First-principles data

crystal & symmetry & functional & remark & result \\
\hline
VFe6Pd12 & R-3 & r²SCAN & - & saturation magnetisation μ_0M_s 0.89 T; spin polarization at the Fermi level -52 % \\
NdCo2B2 & I4/mmm & r²SCAN & metallic, and in good metals electrons carry most of the heat & Pugh's ratio B/G 1.52; longitudinal speed of sound 6.16 km s⁻¹; transverse wave speed cT 3.64 km s⁻¹; vm 4.03 km s⁻¹; Debye temperature TD 516 K; theoretical minimum κL 1.4 W m⁻¹ K⁻¹ \\
Mg2Ir2Al & P4/mbm & r²SCAN & - & first-neighbor distance r(Ir–Al) 2.44 angstrom; first-neighbor distance r(Mg–Ir) 2.73 angstrom \\
Ca8IrPd2 & C2/m & r²SCAN & - & L* 77; CIE 1976 a* coordinate 1; yellowness (b*) 7; CIELAB chroma 7 \\
YRuZn4 & F-43m & r²SCAN & - & K0 122 GPa \\
Pd6CuIn5 & Immm & r²SCAN & - & average QTAIM charge of Pd -0.57 e; average QTAIM charge of Cu 0.19 e; average QTAIM charge of In 0.65 e \\
Gd2VO4(PO4) & I-4m2 & r²SCAN & - & net magnetic moment μ 0.00 μB per atom \\
Pt5AuP & P4/mmm & r²SCAN & - & cell volume per atom 15.6 Å^3/atom \\
vistepite (Mn4SnH2Si4B2O18) & - & r2SCAN+U & - & EFG tensor eigenvalue Vzz for Sn -3.93 ×10²¹ V/m²; EFG asymmetry (Sn) 0.90; EFG tensor eigenvalue Vzz for H 3.57 ×10²¹ V/m²; EFG asymmetry (H) 0.05; size of the H NMR quadrupolar coupling CQ 0.246 MHz; highest ν_NQR(H) 0.188 MHz \\
LaRuIrGa2 & I-4m2 & r²SCAN & - & ε2 at 0.5 eV excluding the intraband (Drude) term 60; ε2 at 0.75 eV excluding the intraband (Drude) term 55; ε2 at 1 eV excluding the intraband (Drude) term 32; ε2 at 1.25 eV excluding the intraband (Drude) term 30; ε2 at 1.5 eV excluding the intraband (Drude) term 29; ε2 at 2 eV excluding the intraband (Drude) term 21 \\
Rb2MgHf2O6 & R-3 & r²SCAN & - & r2SCAN band gap without spin-orbit coupling 4.68 eV \\
C14H18ClN3O4 & P-1 & r2SCAN+rVV10 shifted to the HSE06 gap & - & absorption threshold for vertical transitions at α = 1 μm⁻¹ 3.11 eV; calculated absorption onset relative to the band gap 0.00 eV; absorption threshold for vertical transitions at α = 10 μm⁻¹ 3.11 eV; linear absorption coefficient (direct transitions, 589 nm) 0.00 per μm; ideal PCE at 0.5 μm absorber thickness (direct transitions only) 3.3 % \\